We ran r2SCAN+rVV10 on tetragonal Eu2OP2Sr2 (No. 139) and found that its position of the reflectivity dip is 700 nm and its R_min at the reflectivity dip is 21 %.
When triclinic C14H8Mn2N12W (No. 2) is calculated with HSE06, the calculated minimum direct energy gap is 3.13 eV and the calculated Eg (with SOC) is 3.07 eV.
When tetragonal Au3Ba2Ga4Sn (No. 115) is calculated with r²SCAN, the D(EF) is 0.46 per eV per atom.
When triclinic C16H12BrNO2 (No. 2) is calculated with r2SCAN+rVV10, the effective hole mass along a direction 13 degrees from the crystallographic b axis is 7.4 m0 and the m* of holes at 13° from the normal to (001) is 28 m0.